Task: estimate the r2SCAN+rVV10 result for the removal of one surface atom as SiCl(g) on OH/4H-SiC(0001) (one adsorbate on each top Si) after OH → Cl substitution at 3.1 nm⁻² (simulation cell with a 0.98 nm² cross-section parallel to the surface) (remark: not checked against measurements; an upper bound; on the hexagonally stacked one of this polytype's two terraces; the starting surface has a lower form).
Answer: removal energy (at the easiest site found, with any ligands taken from the surface) 9.23 eV

Task: estimate the r2SCAN+rVV10 result for the removal of one surface atom as PtCl4(g) on initially unpassivated platinum (111) surface with chlorine adsorbed to an areal density of 11.2 atoms/nm² (simulation cell with a 0.80 nm² cross-section parallel to the surface) (remark: not checked against measurements; a rebuilt layer, which a real surface needn't reach; an upper bound).
Answer: removal energy (at the easiest site found, with any ligands taken from the surface) 2.92 eV

Q: What does r2SCAN+rVV10 give for the removal of one surface atom as HfBr4(g) on initially bare monoclinic HfO2(-111), after adsorbing 10.7 HBr per nm² (1.31 nm² cell) (remark: not checked against measurements; a rebuilt layer, which a real surface needn't reach; an upper bound)?
A: The removal energy (at the easiest site found, with any ligands taken from the surface) is 2.80 eV.

Q: What does rev-vdW-DF2//r2SCAN+rVV10 give for the removal of one surface atom as Mo(g) on initially bare Mo(110), after adsorbing 7.2 F per nm² (0.84 nm² cell) (remark: not checked against measurements; an upper bound)?
A: The removal energy (at the easiest site found, with any ligands taken from the surface) is 7.24 eV.

Q: What does r2SCAN+rVV10 give for the removal of one surface atom as CuBr(g) on initially unpassivated copper (110) surface with bromine adsorbed to an areal density of 1.4 atoms/nm² (simulation cell with a 0.72 nm² cross-section parallel to the surface) (remark: not checked against measurements; an upper bound)?
A: The removal energy (at the easiest site found, with any ligands taken from the surface) is 4.45 eV.

Task: estimate the rev-vdW-DF2//r2SCAN+rVV10 result for the removal of one surface atom as ZnF2(g) on fluorinated wurtzite-type ZnO(0001) terminated by 5.6 bridge-bonded F per nm², following 1:2 O-to-F exchange of 3.7 O per nm² (simulation cell with a 1.08 nm² cross-section parallel to the surface) (remark: not checked against measurements; an upper bound; the polar slab has an unscreened field).
Answer: removal energy (at the easiest site found, with any ligands taken from the surface) 3.09 eV

Task: estimate the rev-vdW-DF2//r2SCAN+rVV10 result for the removal of one surface atom as H2O(g) on restructured hexagonal La2O3(0001) surface, hydroxylated with OH groups, onto which 5.0 HF per nm² have been adsorbed (simulation cell with a 1.20 nm² cross-section parallel to the surface) (remark: not checked against measurements; a rebuilt layer, which a real surface needn't reach; an upper bound).
Answer: removal energy (at the easiest site found, with any ligands taken from the surface) 1.25 eV

Q: What does RPBE//r2SCAN+rVV10 give for the removal of one surface atom as SiH4(g) on Si(110), with one H on each top Si atom, after adsorbing 6.4 H per nm² (1.25 nm² cell) (remark: not checked against measurements; a rebuilt layer, which a real surface needn't reach; an upper bound)?
A: The removal energy (at the easiest site found, with any ligands taken from the surface) is 1.62 eV.